Calculated properties

Y₄Si₂N (space group I4/mmm) by PBEsol (remark: without LO-TO splitting) -> top zone-centre optical mode 509 1/cm
In₃AlSbAs₃ (space group Amm2) by r²SCAN+rVV10 -> average volume per atom 28 Å^3/atom
InCu (space group P6₃/mmc) by r²SCAN-L -> average volume per atom 19 Å^3/atom
HfZrSnTe₆ (space group P3m1) by optB88-vdW -> elastic stiffness constant C33 28.62 GPa, elastic stiffness constant C44 7.30 GPa, Poisson's ratio (Hill) 0.282
Hf₅Cu (space group P4/mmm) by MACE-MPA-0 (machine-learned potential) -> lowest optical phonon frequency at Γ (imaginary shown as negative) 52.62 1/cm
B₃As₂Sb (space group Imm2) by r²SCAN -> direction-averaged optical dielectric constant 9.984, direction-averaged n(0) 3.160
InGa₂ (space group R-3m) by MACE-MPA-0 (machine-learned potential) (remark: doubtful: it relaxed to a cell whose proportions differ from the given one's by over 8%) -> enthalpy of formation 0.1 eV per atom
chalcopyrite MgSiAs₂, (001) biaxial strain, ε = -3% by r²SCAN (remark: without LO-TO splitting) -> top zone-centre optical mode 402 1/cm
Sr₅CaMg₂Ag₄ (space group I4/mmm), at the lattice parameters of BaSr₅Mg₂Ag₄ by HISS -> theoretical bandgap energy 0.0 eV
ZrPtS₃Se (space group Cm) by rVV10 -> Voigt–Reuss–Hill shear modulus 20.01 GPa, Young's modulus (Voigt–Reuss–Hill average) 51.06 GPa, Poisson's ratio (Hill) 0.276
TiTa₃ (space group C2/m) by PBEsol -> unit cell dimension a 5.666 Å, length of lattice vector b 9.180 Å, unit-cell parameter c 3.270 Å, density 14.13 g/cm3, mean NN distance 2.807 Å, mean bond length at the Ta site for 8-fold coordination 2.822 Å
HgZn₃Se₃Te (space group P3m1) by PET-OMat-S (machine-learned potential) -> Voigt–Reuss–Hill shear modulus 19.15 GPa, Young's modulus (Voigt–Reuss–Hill average) 50.54 GPa, elastic stiffness constant C11 67.95 GPa, elastic stiffness constant C12 33.71 GPa, elastic stiffness constant C13 31.11 GPa, elastic stiffness constant C33 95.54 GPa